formula  space group  functional  result
Al3Rh  Pm-3m  DFT-r2SCAN  lowest optical phonon at the zone centre (negative if imaginary) 147.4 cm⁻¹
GaScMgO4  Imma  DFT-PBEsol  density 4.308 g/cm³; mean distance to the nearest neighbour 2.007 Å; lattice constant a 5.996 Å; lattice constant b 6.124 Å; lattice constant c 8.525 Å; mean distance from the Sc site to its 6 nearest neighbours 2.092 Å
AgZr2C  P63/mmc  PET-OMat-S (machine-learned potential)  volume 17.4 Å³ per atom
MoSnO5  Amm2  DFT-PBEsol  lattice constant a 3.790 Å; lattice constant b 3.783 Å; lattice constant c 13.59 Å; density 5.022 g/cm³; mean distance to the nearest neighbour 1.889 Å; shortest distance from Sn to its first shell of neighbours 1.934 Å